BH2(ad) on an Ir(211) slab preloaded with 1.6 acac ligands per nm², 1.82 nm² cell, acac: acetylacetonate; RPBE//rev-vdW-DF2 (remark: the same calculation in rev-vdW-DF2 missed its lab check on clean surfaces; the layer rearranges into a lower form than its reference; an adsorbed state may be short-lived; the search may have missed a lower arrangement of the layer); formation energy (against BH3(g) and H2(g)): -1.88 eV
CF on Ru(0001) with 5.9 preadsorbed N atoms per nm², 1.02 nm² cell; RPBE//rev-vdW-DF2 (remark: the same calculation in rev-vdW-DF2 missed its lab check on clean surfaces); formation energy (against CH4(g), HF(g) and H2(g)): 2.10 eV; change in adsorption energy from the clean surface (positive if weaker): 0.53 eV